Q: What does rSCAN give for hcp Cu (under +1.5% of biaxial strain in the (0001) plane)?
A: The density of states within about 0.4 eV of the Fermi energy is 0.310 states/eV per atom.

Q: What does r2SCAN+rVV10 give for a bismuth dopant on a polonium site (Bi(Po)) in tetragonal K5CoPoO2 in No. 123 (1 in 4)?
A: The total spin moment m_s of the cell is 9 Bohr magnetons and the largest local magnetic moment (spin contribution) is 1.895 Bohr magnetons.